According to DD-PBE0 on HSE06 geometries, a pair made of a Ge-for-Al substitution and a vacant Al site in AlN (aluminium nitride) (charge -1, spin 1/2, about Cs symmetry, nucleus: Al with 4 N at 1.87 to 1.93 Å, 1.87 Å from the atom with the most spin, mean of 2 alike) has a ²⁷Al quadrupolar coupling constant of 6.70 MHz and a Voronoi spin population of the atom of -0.002 electrons.
At the PBEsol on HSE06 geometries level, a pair made of a Zr-for-Al substitution and H at an interstitial site in α-aluminum(III) oxide (R-3c, rhombohedral) (charge -2, spin 1, about C3 symmetry, nucleus: Al with 6 O at 1.84 to 1.98 Å, 4.77 Å from the atom with the most spin, mean of 3 alike) (remark: not a gapped ground state in this method; the sign means little, as η is near 1) shows a ²⁷Al quadrupolar coupling constant of 2.18 MHz.